Calculated properties

With r²SCAN+rVV10, we obtain for Rb2OsBr4F2 (C2/m, #12) a nearest-neighbour bond length d(Os–F) of 1.91 Å, a nearest-neighbour bond length d(Os–Br) of 2.51 Å and a nearest-neighbour bond length d(Rb–F) of 2.91 Å.
With r2SCAN, we obtain for K2GeTe3O12 (R-3m, #166) a nearest-neighbour bond length d(Te–O) of 1.87 Å, a nearest-neighbour bond length d(Ge–O) of 1.88 Å and a nearest-neighbour bond length d(K–O) of 2.96 Å.
With r2SCAN, we obtain for Ag2ZnAl2 (C2/c) a nearest-neighbour bond length d(Ag–Zn) of 2.71 Å and a nearest-neighbour bond length d(Zn–Al) of 2.74 Å.
Calculations on SrAu2Zn (Pnma, #62) with r2SCAN yield a nearest-neighbour bond length d(Au–Zn) of 2.64 Å and a nearest-neighbour bond length d(Sr–Zn) of 3.21 Å.
With r²SCAN+rVV10, we obtain for Cs3LaPu2S6 (C2/m, #12) a nearest-neighbour bond length d(Pu–S) of 2.83 Å, a nearest-neighbour bond length d(La–S) of 2.90 Å and a nearest-neighbour bond length d(Cs–S) of 3.47 Å.
Calculations on Ca3YRh8 (R3m, #160) with r2SCAN yield a NN Rh–Rh separation of 2.64 Å, a nearest-neighbour bond length d(Ca–Rh) of 3.08 Å and a nearest-neighbour bond length d(Y–Rh) of 3.09 Å.
With r2SCAN, we obtain for AgZn2MnSe4 (I-42m, #121) a nearest-neighbour bond length d(Zn–Se) of 2.45 Å, a nearest-neighbour bond length d(Mn–Se) of 2.47 Å and a nearest-neighbour bond length d(Ag–Se) of 2.61 Å.
Calculations on Ti2RhPdGa2 (P-6m2, #187) with r2SCAN yield a nearest-neighbour bond length d(Pd–Ga) of 2.54 Å, a nearest-neighbour bond length d(Rh–Ga) of 2.54 Å and a NN Ti–Ti separation of 2.54 Å.
With r2SCAN, we obtain for La2ScRh4Ge3 (P-4m2) a nearest-neighbour bond length d(Rh–Ge) of 2.48 Å, a nearest-neighbour bond length d(Sc–Rh) of 2.64 Å and a nearest-neighbour bond length d(La–Rh) of 3.20 Å.
With r2SCAN, we obtain for SrNbVO6 (P3) a nearest-neighbour bond length d(V–O) of 1.74 Å, a nearest-neighbour bond length d(Nb–O) of 1.87 Å and a nearest-neighbour bond length d(Sr–O) of 2.51 Å.
With r2SCAN, we obtain for SrNi2Si2 (Fddd, #70) a nearest-neighbour bond length d(Ni–Si) of 2.27 Å and a nearest-neighbour bond length d(Sr–Ni) of 3.21 Å.
With r2SCAN, we obtain for CsRbUO4 (I4mm, #107) a nearest-neighbour bond length d(U–O) of 1.93 Å, a nearest-neighbour bond length d(Cs–O) of 3.03 Å and a nearest-neighbour bond length d(Rb–O) of 3.05 Å.
With r²SCAN+rVV10, we obtain for C9H8MgN2O6 (Cc, #9) a nearest-neighbour bond length d(Mg–O) of 2.05 Å.
With r2SCAN, we obtain for Ca2Rh4AgSb3 (P-4m2, #115) a nearest-neighbour bond length d(Rh–Sb) of 2.52 Å, a nearest-neighbour bond length d(Rh–Ag) of 2.66 Å and a nearest-neighbour bond length d(Ca–Rh) of 3.24 Å.
With r2SCAN, we obtain for V2MnNi9 (P4/mmm, #123) a nearest-neighbour bond length d(V–Ni) of 2.42 Å, a NN Ni–Ni separation of 2.46 Å and a nearest-neighbour bond length d(Mn–Ni) of 2.49 Å.
With r²SCAN+rVV10, we obtain for Rb5NbS4Cl2 (Amm2, #38) a nearest-neighbour bond length d(Nb–S) of 2.27 Å, a nearest-neighbour bond length d(Rb–S) of 3.21 Å and a nearest-neighbour bond length d(Rb–Cl) of 3.24 Å.
With r2SCAN, we obtain for MoRh2Cu (Pmmn, #59) a nearest-neighbour bond length d(Mo–Rh) of 2.59 Å and a nearest-neighbour bond length d(Rh–Cu) of 2.63 Å.
Calculations on KPdScCl6 (P312) with r²SCAN+rVV10 yield a nearest-neighbour bond length d(Sc–Cl) of 2.49 Å, a nearest-neighbour bond length d(Pd–Cl) of 2.52 Å and a nearest-neighbour bond length d(K–Cl) of 3.07 Å.
With r2SCAN, we obtain for GdCuSn (P63mc, #186) a nearest-neighbour bond length d(Cu–Sn) of 2.70 Å and a nearest-neighbour bond length d(Gd–Cu) of 2.94 Å.
With r2SCAN, we obtain for RaEuHfZrO6 (F-43m, #216) a nearest-neighbour bond length d(Hf–O) of 2.08 Å, a nearest-neighbour bond length d(Zr–O) of 2.10 Å, a nearest-neighbour bond length d(Eu–O) of 2.96 Å and a nearest-neighbour bond length d(Ra–O) of 2.96 Å.
With r²SCAN+rVV10, we obtain for Y6RhAs2 (P-62m) a nearest-neighbour bond length d(Y–Rh) of 2.84 Å and a nearest-neighbour bond length d(Y–As) of 3.05 Å.
With r2SCAN, we obtain for Sr3BiAlO6 (P21/c, #14) a nearest-neighbour bond length d(Al–O) of 1.86 Å, a nearest-neighbour bond length d(Bi–O) of 2.08 Å and a nearest-neighbour bond length d(Sr–O) of 2.41 Å.
Calculations on Cs2InI5 (I4mm, #107) with r²SCAN+rVV10 yield a nearest-neighbour bond length d(In–I) of 2.74 Å and a nearest-neighbour bond length d(Cs–I) of 4.04 Å.
Calculations on Li2TaO3 (Fddd) with r2SCAN yield a nearest-neighbour bond length d(Ta–O) of 1.97 Å and a nearest-neighbour bond length d(Li–O) of 2.00 Å.
Calculations on Sc2Ni3Al9 (C2/c, #15) with r2SCAN yield a nearest-neighbour bond length d(Ni–Al) of 2.40 Å and a nearest-neighbour bond length d(Sc–Al) of 2.87 Å.
With r²SCAN+rVV10, we obtain for AgInGa2Cl8 (P-3) a nearest-neighbour bond length d(Ga–Cl) of 2.18 Å, a nearest-neighbour bond length d(Ag–Cl) of 2.71 Å and a nearest-neighbour bond length d(In–Cl) of 3.59 Å.
With r2SCAN, we obtain for NaBa2LaF8 (I-4m2, #119) a nearest-neighbour bond length d(La–F) of 2.44 Å, a nearest-neighbour bond length d(Na–F) of 2.59 Å and a nearest-neighbour bond length d(Ba–F) of 2.65 Å.
With r2SCAN, we obtain for RhCuGa2 (I-4m2, #119) a nearest-neighbour bond length d(Cu–Ga) of 2.56 Å and a nearest-neighbour bond length d(Rh–Ga) of 2.56 Å.
With r2SCAN, we obtain for ordered Ta0.5Nb0.5IrSn (Pm, #6) a nearest-neighbour bond length d(Ta–Ir) of 2.67 Å, a nearest-neighbour bond length d(Ir–Sn) of 2.68 Å and a nearest-neighbour bond length d(Nb–Ir) of 2.69 Å.
With r²SCAN+rVV10, we obtain for Hg3PI3 (Pm, #6) a nearest-neighbour bond length d(Hg–P) of 2.42 Å and a nearest-neighbour bond length d(Hg–I) of 2.72 Å.
Calculations on HgNiF6 (R-3) with r²SCAN+U yield a nearest-neighbour bond length d(Ni–F) of 1.78 Å and a nearest-neighbour bond length d(Hg–F) of 2.29 Å.
With r²SCAN+rVV10, we obtain for NiPdS4 (C2/c) a NN S–S separation of 2.08 Å, a nearest-neighbour bond length d(Ni–S) of 2.15 Å and a nearest-neighbour bond length d(Pd–S) of 2.27 Å.